DFT results

formula	space group	case	functional	DOS near EF (about ±0.4 eV) [states/eV per atom]
PtAg15	P-6m2, No. 187	neutral Ag_i defect, 32-atom simulation cell	GGA-PBEsol	0.290
Au2Ag	Fddd, No. 70	In_Ag defect, site fraction 1/8	OFR2	0.281
NiAs-type ScTe	P6_3/mmc, No. 194	-	GGA-PBEsol	0.786
anti-CdI2-type Ti2O	P-3m1, No. 164	-	GFN1-xTB (tight binding)	2.733
AuInBi	C2/m, No. 12	-	r2SCAN-L	0.384
L12 TiAl3	-	Cd_Ti defect, site fraction 1/8	BEEF-vdW	0.531
Pd5Sn7	I4mm, No. 107	neutral V_Pd defect (5-fold site), 36-atom simulation cell	r²SCAN	0.353
LaY3As4	Cmmm, No. 65	neutral La_Y defect (site 1 of 2), 32-atom simulation cell	N12	0.152